Simulation summary

At the DFT (PBEsol) level, PtAlSi (No. 129) (in the PtGaSi lattice) shows a ρλ along the c-axis of 15.46 10⁻¹⁶ Ω m².
Measurements on unstrained ZnS (β, F-43m) find a band gap of 3.6 eV (0 K). At the TPSSh level, zinc-blende ZnS (No. 216) ([110]–[001] shear strain: +4.5%) shows a computed bandgap energy of 2.9 eV.